Simulation summary

crystal & space group & theory & lattice constant a [Å] & lattice constant c [Å] & density [g/cm³] & mean distance to the nearest neighbour [Å] & shortest distance between two atoms [Å] \\
\hline
La₂Y₄Sn₃O₂ & I4/mmm & r2SCAN meta-GGA & 4.700 & 25.70 & 5.977 & 2.657 & 2.368 \\